Ca1 Hf2 N4 Sr1 (space group P4mm, no. 99), +0.8% biaxial strain in the (001) plane by DFT-r2SCAN -> strain along the (001) plane normal -0.710 %
LaCuAl2Ga (space group I4mm), -1.5% biaxial strain in the (001) plane by DFT-r2SCAN -> strain along the (001) plane normal 1.524 %
As1 Cl5 Fr2 (space group I4mm, no. 107), -0.75% biaxial strain in the (001) plane by DFT-r2SCAN -> strain along the (001) plane normal 0.767 %
Hg1 Te2 Zn1 (space group P4̄m2, no. 115), -1.5% biaxial strain in the (001) plane by DFT-r2SCAN -> strain along the (001) plane normal 1.776 %